Relaxed structures from a DFT study of interstitial B at the 90° Shockley partial in C (Fd-3m)

They can include metastable forms and reference structures, such as a clean host or a free molecule. Learned potentials proposed many of the starting structures, and made any amorphous part.

The defect in the dipole's cell (BC576, net moment 1 μB), relaxed in r2SCAN:
577
Lattice="12.3639 -12.4029 0.0097 13.8274 12.4029 -0.0127 0 0 10.0687" pbc="T T T"
C 12.927 -10.568 0.018
C 14.338 -10.04 0.017
C 9.926 -8.506 0.011
C 14.278 -8.498 0.011
C 11.371 -7.985 0.011
C 15.7 -7.97 0.006
C 6.93 -6.453 0.01
C 11.345 -6.434 0.009
C 12.799 -5.926 0.007
C 12.816 -4.382 0.006
C 14.279 -3.882 0.004
C 5.402 -3.848 0.004
C 9.898 -3.838 0.005
C 22.798 -2.381 -0.001
C 9.96 -2.285 0.007
C 14.346 -2.338 0.003
C 2.357 -1.815 0.017
C 11.476 -1.789 0.007
C 24.062 -0.271 -0.001
C 2.195 -0.248 0.035
C 11.63 -0.244 0.018
C 0.706 0.266 0.02
C 4.981 0.315 0.046
C 13.119 0.257 0.007
C 17.768 1.703 0.011
C 13.262 1.803 0.008
C 22.391 1.805 0.002
C 4.835 1.888 0.005
C 9.001 1.929 0.015
C 19.344 2.22 0.024
C 14.759 2.305 0.008
C 23.825 2.347 0
C 10.434 2.378 0.004
C 19.301 3.81 0.014
C 10.489 3.903 -0.001
C 14.828 3.852 0.005
C 11.936 4.398 0
C 16.317 4.353 0.008
C 20.781 4.369 0.005
C 11.955 5.931 -0.002
C 16.326 5.915 0.004
C 13.401 6.442 -0.001
C 17.795 6.439 0.004
C 13.379 7.986 -0.003
C 17.769 8.007 -0.001
C 10.486 8.482 -0.008
C 14.818 8.506 -0.002
C 14.752 10.054 -0.001
C 11.836 10.56 -0.009
C 8.777 0.448 0.172
C 7.275 0.457 0.841
C 6.949 1.943 1.136
C 17.838 -6.45 1.247
C 7.664 -3.81 1.234
C 20.691 -2.49 1.24
C 7.674 -2.231 1.203
C 9.263 -1.738 1.249
C 15.302 0.226 1.249
C 8.33 2.475 1.244
C 5.482 4.451 1.226
C 10.759 -10.574 1.275
C 12.182 -10.047 1.275
C 12.114 -8.501 1.271
C 16.425 -8.476 1.258
C 9.175 -7.993 1.272
C 13.546 -7.984 1.269
C 9.145 -6.431 1.266
C 13.523 -6.445 1.266
C 19.281 -5.965 1.253
C 6.187 -5.935 1.27
C 10.611 -5.914 1.268
C 14.963 -5.939 1.263
C 19.28 -4.47 1.256
C 10.621 -4.359 1.267
C 14.977 -4.411 1.263
C 6.172 -4.345 1.259
C 20.718 -3.979 1.254
C 12.102 -3.859 1.267
C 16.418 -3.929 1.259
C 16.461 -2.409 1.259
C 3.128 -2.323 1.275
C 12.169 -2.314 1.268
C 17.881 -1.984 1.269
C 22.066 -1.882 1.261
C 4.588 -1.762 1.283
C 13.656 -1.814 1.263
C 13.798 -0.27 1.257
C 21.932 -0.304 1.267
C 4.436 -0.201 1.343
C 9.517 -0.189 1.31
C 20.471 0.215 1.257
C 2.892 0.291 1.305
C 10.974 0.283 1.282
C 24.74 0.258 1.261
C 20.163 1.734 1.289
C 11.105 1.833 1.267
C 15.466 1.769 1.257
C 2.715 1.852 1.269
C 17.015 2.25 1.263
C 12.572 2.329 1.264
C 21.616 2.319 1.271
C 4.102 2.399 1.258
C 17.055 3.818 1.262
C 12.642 3.872 1.26
C 21.545 3.868 1.264
C 8.349 3.959 1.251
C 18.553 4.325 1.27
C 9.787 4.428 1.255
C 14.11 4.376 1.26
C 9.798 5.94 1.254
C 14.128 5.924 1.258
C 18.544 5.918 1.263
C 11.233 6.448 1.254
C 15.59 6.437 1.259
C 11.215 7.98 1.252
C 15.565 7.993 1.257
C 12.641 8.501 1.253
C 17.02 8.525 1.258
C 12.579 10.045 1.251
C 13.995 10.571 1.255
C 13.852 12.142 1.258
C 18.121 -0.508 1.382
C 19.555 -0.531 2.091
C 7.372 -0.158 2.315
C 19.941 -1.984 2.427
C 6.208 2.467 2.432
C 12.931 -10.567 2.535
C 14.34 -10.037 2.535
C 9.928 -8.505 2.533
C 14.279 -8.497 2.528
C 11.373 -7.984 2.531
C 15.701 -7.975 2.523
C 6.928 -6.455 2.529
C 15.683 -6.453 2.521
C 11.345 -6.435 2.527
C 17.117 -5.953 2.513
C 8.401 -5.913 2.522
C 12.799 -5.926 2.526
C 12.815 -4.383 2.525
C 17.122 -4.449 2.518
C 8.399 -4.333 2.512
C 18.56 -3.988 2.522
C 14.275 -3.884 2.523
C 5.434 -3.818 2.523
C 9.893 -3.831 2.526
C 18.559 -2.516 2.515
C 22.802 -2.379 2.515
C 9.943 -2.275 2.53
C 14.339 -2.343 2.524
C 5.389 -2.22 2.515
C 15.796 -1.859 2.52
C 2.349 -1.817 2.529
C 11.468 -1.785 2.531
C 7.021 -1.697 2.45
C 15.921 -0.307 2.516
C 24.068 -0.271 2.522
C 2.19 -0.247 2.54
C 11.621 -0.243 2.545
C 17.367 0.14 2.526
C 22.582 0.24 2.519
C 0.713 0.266 2.526
C 13.117 0.258 2.53
C 17.689 1.694 2.528
C 13.262 1.803 2.521
C 22.391 1.809 2.529
C 4.811 1.939 2.524
C 8.969 1.879 2.513
C 14.759 2.305 2.517
C 23.828 2.347 2.524
C 10.419 2.355 2.521
C 19.299 3.795 2.536
C 10.481 3.894 2.515
C 14.828 3.853 2.516
C 6.204 3.962 2.467
C 11.933 4.392 2.516
C 16.319 4.353 2.517
C 20.782 4.365 2.525
C 7.634 4.453 2.502
C 11.952 5.928 2.513
C 16.329 5.919 2.515
C 7.637 5.952 2.508
C 9.077 6.445 2.514
C 13.399 6.44 2.514
C 17.803 6.444 2.517
C 9.067 7.958 2.512
C 13.378 7.984 2.512
C 17.78 8.024 2.513
C 10.487 8.486 2.509
C 14.816 8.504 2.513
C 14.749 10.052 2.513
C 11.84 10.56 2.508
C 8.824 0.319 2.551
C 19.348 2.181 2.559
C 5.031 0.443 2.697
C 19.35 -0.146 3.429
C 6.522 0.452 3.375
C 6.852 1.931 3.668
C 5.486 4.45 3.747
C 10.761 -10.578 3.795
C 12.184 -10.048 3.795
C 12.114 -8.502 3.79
C 16.425 -8.469 3.786
C 9.175 -7.99 3.792
C 13.547 -7.984 3.788
C 9.145 -6.431 3.784
C 13.524 -6.444 3.785
C 17.843 -6.445 3.768
C 19.285 -5.952 3.777
C 6.184 -5.936 3.785
C 10.611 -5.915 3.785
C 14.965 -5.936 3.781
C 10.622 -4.361 3.783
C 14.98 -4.407 3.782
C 19.284 -4.449 3.781
C 6.17 -4.349 3.779
C 12.102 -3.86 3.783
C 16.423 -3.92 3.779
C 20.706 -3.925 3.774
C 7.659 -3.811 3.77
C 16.47 -2.4 3.783
C 20.685 -2.386 3.769
C 3.118 -2.332 3.781
C 12.169 -2.316 3.785
C 7.666 -2.228 3.751
C 17.9 -1.948 3.786
C 22.074 -1.868 3.763
C 4.556 -1.763 3.779
C 13.653 -1.814 3.783
C 9.224 -1.738 3.809
C 18 -0.428 3.779
C 13.788 -0.266 3.786
C 21.935 -0.303 3.765
C 4.288 -0.194 3.84
C 15.263 0.232 3.779
C 2.843 0.285 3.808
C 10.925 0.29 3.817
C 24.759 0.254 3.775
C 11.096 1.833 3.785
C 15.444 1.778 3.777
C 2.711 1.857 3.787
C 12.569 2.327 3.779
C 16.978 2.271 3.774
C 21.626 2.332 3.808
C 4.103 2.415 3.785
C 8.294 2.394 3.754
C 17.04 3.829 3.775
C 8.332 3.923 3.76
C 12.64 3.872 3.775
C 21.548 3.874 3.788
C 18.54 4.335 3.782
C 9.777 4.411 3.769
C 14.109 4.376 3.775
C 9.792 5.934 3.769
C 14.128 5.923 3.773
C 18.539 5.921 3.775
C 11.233 6.441 3.768
C 15.589 6.435 3.773
C 11.216 7.97 3.765
C 15.564 7.989 3.771
C 12.643 8.496 3.768
C 17.016 8.521 3.771
C 12.584 10.04 3.767
C 14.002 10.569 3.771
C 13.869 12.141 3.773
C 9.371 -0.193 3.856
C 20.182 1.776 3.892
C 20.493 0.252 4.146
C 6.429 -0.179 4.83
C 14.281 -8.495 5.047
C 11.37 -7.987 5.049
C 15.703 -7.965 5.041
C 6.924 -6.455 5.048
C 11.343 -6.436 5.045
C 15.688 -6.441 5.039
C 8.398 -5.919 5.039
C 12.799 -5.926 5.044
C 17.128 -5.936 5.03
C 12.815 -4.382 5.043
C 17.14 -4.418 5.035
C 8.401 -4.344 5.028
C 14.276 -3.88 5.04
C 18.589 -3.931 5.041
C 5.401 -3.847 5.037
C 9.896 -3.839 5.04
C 22.812 -2.41 5.023
C 5.341 -2.292 5.028
C 9.958 -2.286 5.043
C 14.34 -2.337 5.042
C 11.473 -1.789 5.042
C 15.802 -1.846 5.038
C 6.796 -1.724 4.962
C 15.936 -0.293 5.035
C 24.088 -0.282 5.024
C 17.427 0.184 5.023
C 22.638 0.198 5.005
C 13.108 0.259 5.043
C 17.675 1.736 5.022
C 13.256 1.805 5.04
C 4.836 1.889 5.04
C 9.001 1.929 5.048
C 14.749 2.31 5.037
C 23.824 2.338 5.049
C 6.21 2.447 4.964
C 10.435 2.378 5.037
C 10.489 3.904 5.032
C 14.823 3.856 5.036
C 6.2 3.952 4.995
C 7.634 4.442 5.015
C 11.937 4.397 5.032
C 16.31 4.358 5.036
C 20.766 4.363 5.042
C 7.638 5.945 5.019
C 11.955 5.931 5.03
C 16.323 5.917 5.034
C 9.076 6.445 5.023
C 13.402 6.441 5.031
C 17.793 6.44 5.034
C 9.065 7.963 5.025
C 13.38 7.984 5.029
C 17.768 8.007 5.03
C 10.493 8.473 5.017
C 14.819 8.504 5.031
C 14.754 10.051 5.032
C 11.847 10.549 5.021
C 12.932 -10.567 5.055
C 14.341 -10.038 5.053
C 9.922 -8.513 5.052
C 18.62 -2.401 5.053
C 20.064 -1.908 5.108
C 2.358 -1.816 5.051
C 2.199 -0.248 5.071
C 11.626 -0.243 5.053
C 0.715 0.265 5.057
C 4.981 0.315 5.081
C 22.389 1.778 5.054
C 19.265 2.251 5.072
C 19.27 3.823 5.051
C 8.778 0.447 5.206
C 20.43 -0.42 5.503
C 7.276 0.457 5.875
C 7.673 -2.231 6.237
C 21.902 -0.436 6.162
C 6.95 1.942 6.17
C 10.761 -10.581 6.31
C 12.183 -10.049 6.311
C 12.114 -8.502 6.306
C 16.427 -8.475 6.293
C 9.156 -8.018 6.306
C 13.548 -7.983 6.304
C 9.133 -6.443 6.301
C 13.525 -6.442 6.301
C 17.841 -6.447 6.281
C 19.284 -5.963 6.286
C 6.182 -5.932 6.304
C 10.605 -5.922 6.303
C 14.969 -5.931 6.297
C 19.286 -4.465 6.292
C 10.617 -4.363 6.302
C 14.985 -4.398 6.296
C 6.17 -4.344 6.294
C 20.716 -3.97 6.315
C 12.099 -3.861 6.302
C 16.434 -3.904 6.292
C 7.662 -3.81 6.268
C 20.712 -2.477 6.338
C 16.487 -2.368 6.292
C 3.128 -2.323 6.31
C 12.165 -2.314 6.304
C 17.933 -1.892 6.293
C 22.111 -1.941 6.289
C 4.588 -1.763 6.317
C 13.65 -1.812 6.301
C 9.263 -1.738 6.284
C 13.783 -0.264 6.303
C 18.051 -0.329 6.268
C 9.517 -0.189 6.346
C 15.264 0.236 6.295
C 24.743 0.249 6.291
C 2.893 0.29 6.341
C 10.974 0.283 6.319
C 11.106 1.833 6.302
C 15.444 1.782 6.297
C 2.716 1.853 6.304
C 21.55 2.229 6.308
C 12.572 2.33 6.301
C 16.976 2.279 6.299
C 4.104 2.4 6.293
C 8.331 2.474 6.278
C 17.035 3.836 6.299
C 21.502 3.828 6.298
C 12.641 3.873 6.295
C 8.35 3.958 6.284
C 18.532 4.349 6.306
C 9.788 4.428 6.286
C 14.109 4.377 6.296
C 5.483 4.453 6.26
C 9.799 5.94 6.285
C 14.128 5.924 6.293
C 18.535 5.928 6.297
C 11.235 6.445 6.287
C 15.589 6.437 6.293
C 11.218 7.972 6.285
C 15.565 7.992 6.292
C 12.644 8.495 6.287
C 17.02 8.525 6.292
C 12.583 10.036 6.284
C 13.998 10.567 6.289
C 13.855 12.138 6.294
C 4.437 -0.201 6.378
C 19.892 1.71 6.362
C 19.503 0.161 6.469
C 7.372 -0.158 7.35
C 17.12 -5.949 7.544
C 17.129 -4.441 7.546
C 8.397 -4.335 7.545
C 18.567 -3.977 7.541
C 18.58 -2.494 7.545
C 5.389 -2.22 7.549
C 7.021 -1.697 7.485
C 15.936 -0.292 7.55
C 24.041 -0.287 7.528
C 17.394 0.179 7.525
C 22.518 0.205 7.499
C 22.357 1.773 7.539
C 8.97 1.878 7.548
C 23.811 2.33 7.546
C 6.208 2.466 7.466
C 10.481 3.893 7.549
C 6.204 3.96 7.5
C 7.635 4.449 7.534
C 7.639 5.946 7.54
C 11.953 5.928 7.549
C 9.082 6.433 7.546
C 13.378 7.983 7.548
C 17.778 8.025 7.55
C 10.494 8.472 7.549
C 14.816 8.503 7.549
C 14.748 10.05 7.548
C 11.843 10.551 7.542
C 12.93 -10.568 7.568
C 14.34 -10.037 7.569
C 9.915 -8.519 7.562
C 14.28 -8.497 7.562
C 11.367 -7.991 7.562
C 15.702 -7.974 7.556
C 6.923 -6.457 7.561
C 11.342 -6.439 7.56
C 15.685 -6.45 7.553
C 8.395 -5.917 7.555
C 12.799 -5.927 7.559
C 12.816 -4.382 7.558
C 14.278 -3.879 7.555
C 5.433 -3.817 7.558
C 9.891 -3.833 7.56
C 22.816 -2.4 7.555
C 9.942 -2.275 7.565
C 14.343 -2.337 7.555
C 19.965 -1.96 7.612
C 2.349 -1.818 7.564
C 11.468 -1.785 7.568
C 15.804 -1.844 7.55
C 2.188 -0.248 7.576
C 11.622 -0.242 7.585
C 0.709 0.264 7.562
C 8.824 0.319 7.586
C 13.118 0.26 7.575
C 17.664 1.735 7.578
C 13.263 1.805 7.564
C 4.811 1.938 7.558
C 14.758 2.308 7.563
C 19.257 2.257 7.601
C 10.42 2.355 7.555
C 19.268 3.826 7.577
C 14.827 3.855 7.558
C 11.933 4.391 7.552
C 16.314 4.357 7.56
C 20.764 4.36 7.557
C 16.326 5.921 7.555
C 13.4 6.439 7.55
C 17.799 6.449 7.555
C 9.074 7.936 7.55
C 5.03 0.442 7.732
C 19.636 -0.467 7.844
C 6.522 0.451 8.409
C 18.153 -0.479 8.635
C 6.852 1.93 8.702
C 10.75 -10.58 8.82
C 12.178 -10.051 8.823
C 12.111 -8.504 8.821
C 16.424 -8.471 8.819
C 9.17 -7.997 8.819
C 13.546 -7.985 8.82
C 17.84 -6.451 8.799
C 9.143 -6.434 8.815
C 13.523 -6.445 8.817
C 19.282 -5.963 8.806
C 6.184 -5.935 8.82
C 10.61 -5.917 8.817
C 14.965 -5.937 8.813
C 19.281 -4.466 8.807
C 10.621 -4.362 8.816
C 14.981 -4.407 8.812
C 6.171 -4.348 8.813
C 20.717 -3.974 8.811
C 12.103 -3.86 8.817
C 16.424 -3.921 8.805
C 7.659 -3.811 8.803
C 20.689 -2.476 8.819
C 16.474 -2.396 8.803
C 3.117 -2.332 8.816
C 12.172 -2.315 8.819
C 7.666 -2.228 8.785
C 17.905 -1.96 8.782
C 22.067 -1.885 8.803
C 4.556 -1.764 8.813
C 13.66 -1.813 8.817
C 9.224 -1.738 8.843
C 13.808 -0.268 8.828
C 21.925 -0.307 8.785
C 15.31 0.231 8.824
C 20.464 0.224 8.799
C 2.841 0.284 8.842
C 24.725 0.254 8.802
C 11.097 1.833 8.822
C 15.462 1.776 8.828
C 20.141 1.75 8.825
C 2.71 1.855 8.821
C 12.57 2.328 8.818
C 16.994 2.263 8.832
C 21.602 2.314 8.811
C 4.102 2.414 8.819
C 8.294 2.393 8.789
C 17.045 3.828 8.826
C 8.332 3.921 8.794
C 12.641 3.872 8.813
C 21.539 3.865 8.811
C 18.54 4.346 8.828
C 5.485 4.446 8.779
C 9.779 4.407 8.804
C 14.11 4.376 8.814
C 9.795 5.924 8.804
C 14.128 5.923 8.811
C 18.538 5.926 8.817
C 11.233 6.439 8.807
C 15.589 6.436 8.812
C 11.217 7.971 8.806
C 15.563 7.99 8.808
C 12.643 8.497 8.806
C 17.015 8.521 8.808
C 12.582 10.043 8.804
C 13.998 10.57 8.807
C 13.853 12.139 8.805
C 4.287 -0.194 8.875
C 9.37 -0.193 8.892
C 10.925 0.29 8.853
C 6.429 -0.179 9.864
C 6.796 -1.724 9.996
C 6.209 2.446 9.998
C 6.199 3.95 10.029
C 7.633 4.44 10.049
C 15.682 -6.448 10.071
C 8.402 -5.916 10.072
C 17.12 -5.948 10.061
C 17.127 -4.44 10.064
C 8.403 -4.343 10.061
C 18.566 -3.966 10.064
C 18.578 -2.466 10.062
C 5.341 -2.292 10.062
C 19.998 -1.989 10.065
C 15.817 -1.857 10.067
B 20.124 -0.456 10.057
C 16.02 -0.32 10.066
C 17.661 0.148 10.06
C 22.596 0.234 10.06
C 7.637 5.941 10.053
C 9.08 6.431 10.059
C 9.07 7.937 10.058
